Calculated properties

Calculations on Li$_3$Ti$_5$Co$_3$Ni$_2$Ge$_5$ (C2) with r2SCAN+rVV10 yield a density of 6.55 g/cm³, an energy above competing phases of -1 meV/atom and a cohesive energy of 4.74 eV/atom.